According to r2SCAN+rVV10, Fe7 Ru1 in Fm-3m, No. 225 has a spin polarization near the Fermi level of -53.14 % and a largest atomic spin magnetic moment of 2.978 μ_B.

At the HSE06 hybrid DFT level, B2 Co1 O6 Sn1 in R-3, No. 148 shows a largest atomic spin magnetic moment of 2.753 μ_B.

At the MACE-MPA-0 (machine-learned potential) level, Nb2 Ni1 Ta3 in Cmmm, No. 65 shows a Voigt–Reuss–Hill shear modulus of 55.18 GPa, an E_VRH of 151.4 GPa, a νH of 0.372, a polycrystalline longitudinal elastic wave velocity vl of 4.600 km s⁻¹, a transverse sound velocity vt of the polycrystalline aggregate of 2.075 km s⁻¹ and an elastic-constant Debye temperature TD of 270.9 K.

At the optB86b-vdW level, Cr3 Ga1 Rh1 V3 in R3, No. 146 (lattice fixed to that of V3Mo3RhGa) (remark: doubtful) shows an electronic density of states near the Fermi level (within about 0.2 eV) of 1.144 states/eV per atom, a spin polarization near the Fermi level of -0.23 % and a largest atomic spin magnetic moment of 1.330 μ_B.

At the DFT (PBEsol) level, La2 Pt3 Rh1 Sn4 in P-4m2, No. 115 (at 6 GPa) shows an electronic density of states near the Fermi level (within about 0.2 eV) of 0.632 states/eV per atom.

At the HSE06 hybrid DFT level, Sr2RuBiO6 in Fm-3m shows an average volume per atom of 14.6 Å3/atom.

At the DFT-LDA level, Fe1 Nb6 Sn2 in P-62m, No. 189 shows a theoretical band gap of 0.00 eV.

At the DFT (PBEsol) level, Ag1 Ir2 Li1 O6 in R3, No. 146 (-1% axial strain in the [11-20] direction) shows an a of 5.293 Å, a c-axis lattice parameter of 13.14 Å, a calculated density of 9.371 g/cm3, a mean distance to the closest neighbouring atom of 1.974 Å, a minimum distance from O to its nearest neighbors of 1.957 Å and a distance from oxygen to the furthest atom in its first coordination sphere of 2.094 Å.